Ge3Y4 (space group I-43d, cubic), under 1.5 GPa by TM -> calculated bandgap energy 0.00 eV
SrCaB4C4 (space group P4/nbm) by DFT-PBEsol -> atomic volume 11.0 Å3/atom
HgIrLi2 (space group I4/mmm, tetragonal) by DFT-HSE06 (remark: doubtful: it includes the strain energy of another functional's geometry) -> formation energy from the elements -0.13 eV per atom
C6H6INO (space group P21, monoclinic), under 1.5 GPa by HSE06+D3 -> atomic volume 10.6 Å3/atom